DFT results

| crystal | symmetry | system | functional | remark | result |
|---|---|---|---|---|---|
| K2YSbS4 | P2/m | Cu_i⁰ defect, 32 atoms per supercell | DFT-PBEsol | - | net spin magnetisation per cell 1 μB; largest atomic spin magnetic moment 0.183 μB |
| CrAlF6 | P-31c | Va_F⁰ defect, 48 atoms per supercell | DFT-PBEsol | - | net spin magnetisation per cell 19 μB; largest atomic spin magnetic moment 3.072 μB |
| AgCdAlTe3 | Cm | Co_Al defect, substitution level 1/6 | DFT-r2SCAN | doubtful: the moment doesn't fit the electron count, so bands are partly filled on this k-mesh | net spin magnetisation per cell 3.08 μB; largest atomic spin magnetic moment 2.354 μB |
| Al3B3P4As2 | P3m1 | Va_As⁰ defect (4-fold site), 48 atoms per supercell | r2SCAN+D3(BJ) | - | net spin magnetisation per cell 1 μB; largest atomic spin magnetic moment 0.344 μB |
| hcp Fe | P63/mmc | Si substituting for Fe, 1 in 36 | DFT-r2SCAN | doubtful: the cells may be in different spin or electronic states, so their differences needn't come from the stated change | net spin magnetisation per cell 88.75 μB |
| NpOSe | P4/nmm | S_Se defect, substitution level 1/8 | DFT-HSE06 | - | net spin magnetisation per cell 24.02 μB; largest atomic spin magnetic moment 2.792 μB |
| MnSnS4 | - | Va_Sn⁰ defect in a sheet, 36 atoms per supercell | DFT-PBEsol | doubtful: the moment doesn't fit the electron count, so bands are partly filled on this k-mesh | net spin magnetisation per cell 17.63 μB; largest atomic spin magnetic moment 2.801 μB |
| KMgCuS2 | P-1 | Bi_S defect, substitution level 1/12 | r2SCAN+D3(BJ) | - | net spin magnetisation per cell 1 μB; largest atomic spin magnetic moment 0.175 μB |
| M-YTaO4 | C2/c | Sn substituting for Ta, 1 in 4 | DFT-r2SCAN | - | net spin magnetisation per cell 1 μB; largest atomic spin magnetic moment 0.273 μB |
| indium digermanate | Fd-3m | Sr_In defect, substitution level 1/8 | mBEEF | - | net spin magnetisation per cell 0.999 μB; largest atomic spin magnetic moment 0.070 μB |
| Rb5CoTeO2 | P4/mmm | neutral Rb vacancy (13-fold site), 36-atom cell | TASK | - | net spin magnetisation per cell 9 μB; largest atomic spin magnetic moment 2.147 μB |
| Cs2Na3LiAs2 | Pm | Pb_Na defect (next to 3 As, 1 Li and 2 Na), substitution level 1/12 | DFT-PBEsol | doubtful: the moment doesn't fit the electron count, so bands are partly filled on this k-mesh | net spin magnetisation per cell 0.750 μB; largest atomic spin magnetic moment 0.111 μB |
| Cs2La2SSe3 | P3m1 | As substituting for Se (site 3 of 3), 1 in 12 | DFT-PBEsol | - | net spin magnetisation per cell 1 μB; largest atomic spin magnetic moment 0.496 μB |
| Zr2Ti4CrN7 | I4/mmm | vanadium on the Ti site (site 2 of 2), 25% V substitution | DFT-HSE06 | not the ground state | net spin magnetisation per cell 4.641 μB; largest atomic spin magnetic moment 2.698 μB |
| CdSnGeO5 | C2/c | Va_Sn⁰ defect, 32 atoms per supercell | BEEF-vdW | - | net spin magnetisation per cell 4 μB; largest atomic spin magnetic moment 0.760 μB |
| KLiMgO2 | C2/m | Va_Mg⁰ defect, 30 atoms per supercell | DFT-r2SCAN | - | net spin magnetisation per cell 2 μB; largest atomic spin magnetic moment 0.653 μB |
| Cd2Zn4S3Se3 | P3m1 | P_S defect (site 1 of 3), substitution level 1/12 | AM05 | doubtful | net spin magnetisation per cell 0.000 μB; largest atomic spin magnetic moment 0.000 μB |
| ZrS3 | P21/m | Fe substituting for S (site 1 of 3), 8.33% Fe | r2SCAN+rVV10 | - | net spin magnetisation per cell 2 μB; largest atomic spin magnetic moment 2.578 μB |
| OsCd2C6N6 | P-31m | S_N defect, substitution level 1/18 | DFT-r2SCAN | - | net spin magnetisation per cell 1 μB; largest atomic spin magnetic moment 0.332 μB |
| CaGa4O7 | C2/c | Ti_Ga defect (site 2 of 2), substitution level 1/8 | SOGGA11 | - | net spin magnetisation per cell 0.944 μB; largest atomic spin magnetic moment 0.722 μB |
| gamma-indium(II) selenide | R3m | W_In defect (site 2 of 2), substitution level 1/14 | HSE06+SOC | doubtful: the moment doesn't fit the electron count, so bands are partly filled on this k-mesh | net spin magnetisation per cell 1.262 μB; largest atomic spin magnetic moment 0.927 μB; magnitude of the largest atomic orbital magnetic moment 0.197 μB |
| ZrTiSnS6 | - | Br_S defect (site 1 of 2) in a sheet, substitution level 1/24 | DFT-r2SCAN | doubtful | net spin magnetisation per cell 1 μB |
| Ag2In2GeSe6 | Cc | vanadium on the Ge site, substitution level 1/4 | DFT-PBEsol | doubtful: the moment doesn't fit the electron count, so bands are partly filled on this k-mesh | net spin magnetisation per cell 0.889 μB; largest atomic spin magnetic moment 0.806 μB |
| Cd7SSe2Te4 | Cm | Va_Cd⁰ defect (site 4 of 7), 28 atoms per supercell | r2SCAN+D3(BJ)-ATM | doubtful: the moment doesn't fit the electron count, so bands are partly filled on this k-mesh | net spin magnetisation per cell 1.333 μB; largest atomic spin magnetic moment 0.333 μB |